Simulation summary

Nb2CN in P3m1, no. 156 / WC (remark: doubtful: it includes the strain energy of another functional's geometry) / energy relative to the P-3m1 order with 8% unlike pairs: -15.51 meV/atom